{"compound": "Mo3Cu", "space_group": "P2/m", "method": "HSE12s", "frequency of the lowest Γ-point optical mode (negative values denote imaginary frequencies) [1/cm]": 86.89}
{"compound": "Ti3Pt2PdGa2Al", "space_group": "Amm2, No. 38", "method": "SevenNet-l3i5 (machine-learned potential)", "K0 [GPa]": 125}
{"compound": "La2AgCu", "space_group": "Amm2", "method": "HSE06", "D(E) averaged from about 0.2 eV below to about 0.2 eV above EF [states/eV per atom]": 0.689, "mean Fermi velocity ⟨vF⟩ [10⁵ m/s]": 3.052, "G_VRH [GPa]": 12.50, "Young's modulus (Voigt–Reuss–Hill average) [GPa]": 34.43, "νH": 0.377, "polycrystalline longitudinal elastic wave velocity vl [km/s]": 3.059}
{"compound": "Mg2HfO4", "space_group": "C2/m, No. 12", "method": "OFR2", "cell volume per atom [Å^3/atom]": 12.6}